The (11-20) surface of Si2CGe (P3m1) (3.4 Å film) was studied in DFT-PBEsol, where its density of states within about 0.2 eV of the Fermi level equals 0.120 states/eV per atom.
Within DFT-PBEsol, tetragonal Al1 In1 N2 (No. 115) is found to have a shear modulus (Hill average) of 78.41 GPa, a Young's modulus (Hill average) of 203.6 GPa, an energy of mixing from InN and AlN in the F-43m structure of 49.48 meV/atom, a Poisson's ratio (Hill average) of 0.298, a longitudinal speed of sound in a polycrystal of 7.027 km/s and a transverse speed of sound in a polycrystal of 3.770 km/s.
orthorhombic Al3 Ga1 Zr4 (No. 47) was studied in DFT-PBEsol, where its theoretical band gap equals 0.00 eV.
A two-dimensional (2D) nanosheet of rhombohedral I6 Sb1 Y1 (No. 146) (2-layer-thick film) was studied in HSE06@PBE, where its ionization potential equals 6.61 eV.
trigonal Al6 As1 P2 Sb3 (No. 157) was studied in DFT-PBE (remark: doubtful: the gap is so narrow that the bands may be inverted), where its mean electron effective mass equals 0.13 electron masses.
A two-dimensional (2D) nanosheet of monoclinic S10 Sn3 Ti2 (No. 12) (1-layer) was studied in vdW-DF-cx, where its electron affinity equals 5.59 eV.
Within DFT-PBEsol, a neutral O vacancy in SmOCl (P4/nmm) (24-atom cell, from the pure elements) is found to have a formation energy of 2.88 eV.
An As-for-S substitution (As_S) (next to 3 Mo) in hexagonal Mo1 S4 V1 (No. 187) (1 out of 16) was studied in PBE+D3(BJ), where its substitution energy equals 1.94 eV.
Within DFT-PBEsol, a neutral Rb vacancy in perovskite-type RbNbO3 (Amm2) (30-atom cell) (remark: doubtful) is found to have a net spin moment of the cell of 0.250 μB and a largest spin moment on one atom of 0.023 μB.
A film, in (0001) orientation, of Cr1 Sn2 (~7 Å thick, outermost Cr replaced by Mo) was studied in DFT-PBE, where its density of states within about 0.2 eV of the Fermi level equals 0.817 states/eV per atom and its largest spin moment on one atom equals 3.383 μB.
Within DFT-r2SCAN, a two-dimensional (2D) nanosheet of monoclinic Mo1 Se3 Te1 W1 (No. 12) (1-layer) is found to have a hole mass (harmonic mean over directions) of 0.547 m_e.
The (10-10) surface of InGaO3 II (11.4 Å slab) was studied in HSE06@PBE, where its ionization potential equals 7.20 eV.